Calculated properties

We ran HSE06 on HfCr5Ga2 (P-4m2) and found that its heat of formation is 0.75 eV/atom.
We ran MACE-MPA-0 (machine-learned potential) on BaAg2GaGe (No. 107) and found that its heat of formation is -0.34 eV/atom.
When BaSr2Tl4O9 (No. 155) is calculated with r2SCAN, the heat of formation is -1.58 eV/atom.
We ran r2SCAN on BaCaPtO3 (C2/m) and found that its heat of formation is -2.24 eV/atom.
When Li2SrBr4 (No. 12) is calculated with r²SCAN+D3(BJ)-ATM, the heat of formation is -2.16 eV/atom.
We ran r2SCAN on In2HfCl2Br4 (No. 12) and found that its heat of formation is -1.48 eV/atom.
We ran WC on TlPF4 (No. 5) and found that its heat of formation is -2.10 eV/atom.
When ZnLa2VO6 (R-3) is calculated with r²SCAN+D3(BJ), the heat of formation is -3.08 eV/atom.